Computed values

At the r2SCAN ΔSCF on r2SCAN+rVV10 geometries level, an N atom (in C6H19N2Si, which has no bond to the surface; bonded to H, 2 C and Si; donating an H bond to O) of reacted SiMe2(NMe2)2 (turned into C6H19N2Si (with H from the slab, with no bond to the surface)) on TiN(111), with a full layer of O in the places of the next N, and H on one O in three (coverage 1.08 per nm²) (remark: not checked against measurements; an idealized termination; other products may be lower) shows an initial-state part of the N 1s shift (relative to N bonded to 2 C and Si in gaseous SiMe2(NMe2)2, after adding the adsorbate-free surface's work function) of 3.31 eV.